DFT results

Within r2SCAN, the (100) surface of BaPt2As2 in I4/mmm (4.5 Å film) is found to have a work function Φ of 3.6 eV.